DFT results

Sc₃Se (Cmcm); LDA; electronic density of states near the Fermi level (within about 0.4 eV) 1.116 states/eV per atom
Mg3NiAu2 (P4/mmm); MVS; electronic density of states near the Fermi level (within about 0.4 eV) 0.368 states/eV per atom